{"formula": "Mn5Cd2Si", "sg": "I4/mmm", "case": "(114) surface, slab: large", "xc": "RPBE", "RPBE adsorption energy of H [eV]": -0.65, "RPBE adsorption energy of N [eV]": -1.15, "difference in energy of adsorption (H minus N) at the GGA-RPBE level [eV]": 0.50}
{"formula": "Ce2Mg2Zn15", "sg": "R-3m", "case": "(0001) surface", "xc": "RPBE", "RPBE adsorption energy of H [eV]": -0.18, "*NH adsorption energy ΔE from RPBE [eV]": -0.27, "DFT-RPBE adsorption energy of atomic hydrogen minus that of NH [eV]": 0.09}
{"formula": "Ba6Mg23", "sg": "Fm-3m, #225", "case": "(100) surface", "xc": "RPBE", "RPBE adsorption energy of H [eV]": -0.35}
{"formula": "SrCu2Al3", "sg": "Cmcm, #63", "xc": "RPBE", "remark": "−0.19 eV on another face", "RPBE adsorption energy of H [eV]": -0.62}
{"formula": "Ti4SnSe8", "sg": "P-3m1", "case": "(0001) surface", "xc": "RPBE", "remark": "relaxed again to a volume 8% larger than its try's", "RPBE adsorption energy of H [eV]": 0.58}
{"formula": "NpPd7", "sg": "Fm-3m, #225", "case": "(111) surface", "xc": "RPBE", "RPBE adsorption energy of H [eV]": -0.47, "RPBE adsorption energy of O [eV]": -0.50, "difference in energy of adsorption (H minus O) at the GGA-RPBE level [eV]": 0.03}
{"formula": "HfGeSe", "sg": "P4/nmm", "case": "(001) surface", "xc": "RPBE", "RPBE adsorption energy of H [eV]": 0.65}
{"formula": "ZrNiIr", "sg": "P63/mmc, #194", "case": "(11-20) surface", "xc": "RPBE", "RPBE adsorption energy of H [eV]": -0.667}